DFT results

Task: estimate the ωB97X-D3(BJ) result for the reactant complex of the gas-phase protolysis Hf(N(CH3)2)3Cp + CH3OH → Hf(N(CH3)2)2(CH3O)Cp + HN(CH3)2 (singlet spin state).
Answer: H–N separation for the bond created by the reaction 1.90 Å and Mayer bond order (MBO) of the H–N bond created during the reaction 0.06

Task: estimate the DD-r2SCAN result for a S–vacancy defect pair (SO–VGa) in beta-Ga2O3 (CN(Ga site) = 4 O at 1.84 Å on average, CN(O site) = 3 Ga at 1.91 Å on average, total moment 1 μ_B in the -2 charge state and 0 μ_B in the -3 charge state) (remark: one charge is never the lowest (negative U); such values missed their lab check).
Answer: Eem for electron capture at q = -2 (vertical, if radiative) 0.80 eV and vertical optical transition energy for electron ionization at q = -3 2.87 eV